DFT results

PBE+D3(BJ) predicts that sulfur-site phosphorus (PS) in WNbS₂Se₂ [P6̄m2] (1 in 8) has a substitution energy of 1.6 eV. PBEsol predicts that silicon-site gallium (GaSi) (site 5 of 7) in ordered Ge₀.₃Si₀.₇ [Cm] (1 in 21) (remark: doubtful) has a substitution energy of 0.4 eV. PBE+D3(BJ) gives Sb substituting for Se (site 2 of 4) in 4Hc-TaSe2 [P63mc] (1 in 24) a substitution energy of 1.9 eV. PBEsol predicts that Sb substituting for Ta in TiTaO4 [Cmmm] (under -1% of biaxial strain in the (100) plane ({110} on the underlying tetragonal axes), 1 in 4) (remark: doubtful) has a substitution energy of 4.3 eV. LDA predicts that zinc-site indium (InZn) in ZnN₂H₄Se [P2₁] (1 in 4) (remark: doubtful: it includes the strain energy of another functional's geometry) has a substitution energy of 1.6 eV. LDA predicts that sulfur-site antimony (SbS) in GaIn₃Se₃S [P3m1] (under -3% of biaxial strain in the (0001) plane (on the ordered crystal's own axes), 1 in 4) (remark: doubtful: it includes the strain energy of another functional's geometry) has a substitution energy of 2.3 eV. PBE+rVV10L gives arsenic-site bismuth (BiAs) in NiCuSrAs₂ [I4̄m2] (1 in 10) (remark: doubtful: it includes the strain energy of another functional's geometry) a substitution energy of 0.9 eV. LDA gives niobium-site tantalum (TaNb) in Ir₆NbScB [F4̄3m] (1 in 4) (remark: doubtful: it includes the strain energy of another functional's geometry) a substitution energy of -0.2 eV. PBEsol predicts that In substituting for Sn (6-fold site) in Zr10Sn7 [P-31m] (1 in 14) has a substitution energy of 0.9 eV. PET-MAD-S 1.6 (machine-learned potential) predicts that germanium-site arsenic (AsGe) in ordered Ge₀.₁Si₀.₉ [I4̄] (1 in 4) has a substitution energy of 0.1 eV. r²SCAN predicts that Sb substituting for Ge in KAgGeF6 [F-43m] (1 in 4) (remark: doubtful: it includes the strain energy of another functional's geometry) has a substitution energy of 2.0 eV. SevenNet-l3i5 (machine-learned potential) predicts that silver-site lead (PbAg) in AuAgF₄ [Fmmm] (1 in 4) has a substitution energy of -3.4 eV. PBEsol gives Cl substituting for O (site 1 of 2) in BaZrO3 [I4/mcm] (1 in 18) a substitution energy of 4.2 eV. PBE gives rhodium-site platinum (PtRh) (4-fold site) in Rh₆MgAs₄ [P6̄m2] (1 in 18) (remark: doubtful: it includes the strain energy of another functional's geometry) a substitution energy of 0.4 eV. PBE+D3(BJ) gives tellurium-site antimony (SbTe) (site 3 of 3) in Te₅Se [P2] (1 in 20) (remark: doubtful: it includes the strain energy of another functional's geometry) a substitution energy of 0.0 eV. PBE gives copper-site chromium (CrCu) in CuCdF₄ [I4/mcm] (1 in 4) a substitution energy of -2.4 eV.